Q: What does rev-vdW-DF2 give for the SiH2F/TiSi2(021) adsorption system (C49 phase, Si outermost layer, axes ordered a < c < b)?
A: The shortest bond from adsorbate Si to surface Si is 2.30 Å, the shortest bond from adsorbate Si to surface Ti is 2.87 Å, the shortest bond from adsorbate H to surface Ti is 1.95 Å, the F-Si bond length within the adsorbate is 1.61 Å and the longest Si-H bond length within the adsorbate is 1.56 Å.